Within PBEsol ΔSCF on r²SCAN+rVV10 geometries, a surface Ru atom (bonded to 9 Ru, and to Ti of the adsorbate; level with the adsorbate-free surface's top heavy atom) beside intact adsorbed TiF4 on Ru(0001) (clean surface) (θ = 0.99 nm⁻²) (remark: its lab check passed, but had no case like this) is found to have a core-level Ru 3d5/2 binding energy (from the Fermi level, calibrated to one measured line) of 279.53 eV and a core-level Ru 3d5/2 binding-energy shift (relative to the substrate's own line) of -0.47 eV.